Simulation summary

crystal & symmetry & functional & result \\
\hline
Na2LiN3O6 & No. 44 & GGA-PBE & highest zone-centre vibration of the computed cell 1318 cm⁻¹ \\
Pb3Hf2TiO9 & No. 156 & GGA-PBEsol & highest zone-centre vibration of the computed cell 808.4 cm⁻¹; hole mass (harmonic mean over directions) 0.706 m_e \\
zinc-blende InP & F-43m & r²SCAN & highest zone-centre vibration of the computed cell 323.8 cm⁻¹ \\
Y4AsPS3 & No. 187 & PET-OMat-S (machine-learned potential) & highest zone-centre vibration of the computed cell 358.7 cm⁻¹; energy of mixing from Y4P2S3 and Y4As2S3 in the P-6m2 structure 8.711 meV/atom \\
gray tin (elemental tin) & - & SevenNet-0 (machine-learned potential) & highest zone-centre vibration of the computed cell 154.8 cm⁻¹ \\
LiNO2 & Imm2 & GGA-PBE & highest zone-centre vibration of the computed cell 1333 cm⁻¹ \\
Hf3Si3N8 & No. 44 & PET-OMat-S (machine-learned potential) & highest zone-centre vibration of the computed cell 962.7 cm⁻¹ \\
Ti2TaVO8 & Pmm2 & PET-OMat-S (machine-learned potential) & highest zone-centre vibration of the computed cell 936.5 cm⁻¹; energy of mixing from TiVO4 and TiTaO4 in the P21/m structure -78.56 meV/atom \\